Computed values

unsupported (111) nanosheet comprising 5 cationic layers of m-HfO2 (P21/c), after adsorption of 4 HF per 49 Å² on each of the two surfaces | one-shot HSE06 on r2SCAN+rVV10 orbitals and geometries (remark: not checked against measurements) | surface energy per unit area (mean of both faces, relative to the crystal and free HF at 0 K) -0.8 J/m² | energy with respect to the bulk monoclinic (P21/c) phase and isolated HF at 0 K -235.5 meV per cation | E_ads per HF on the clean slab (negative if exothermic) -1.613 eV
t-Hf0.5Zr0.5O2 (101) slab in vacuum (P42/nmc, 5 cation layers), cations ordered in alternating Hf and Zr planes, 3 H2O added to each face of the 45 Å² surface cell, Miller indices for a 3.6 × 3.6 × 5.2 Å cell | one-shot HSE06 on r2SCAN+rVV10 orbitals and geometries (remark: the same calculation in r2SCAN+rVV10 missed its lab check; it may have no barrier to the lower form; only metastable) | surface energy per unit area (mean of both faces, relative to the crystal and free H2O at 0 K) 0.0 J/m² | E_ads per H2O on the clean slab (negative if exothermic) -1.101 eV
freestanding ZrO2 membrane with (100) faces and 7 cation layers, derived from the polar oIII polymorph (Pca2_1), bulk polarization along c, pristine surfaces | r2SCAN+rVV10 (remark: not checked against measurements) | surface energy per unit area (mean of both faces) 1.8 J/m² | energy measured from that of the bulk P21/c monoclinic structure 441.0 meV per cation | parent bulk phase energy with the monoclinic (P21/c) bulk set to zero 34.8 meV per cation | vacuum-level difference ΔE_vac between the two sides (absolute value) 0.01 eV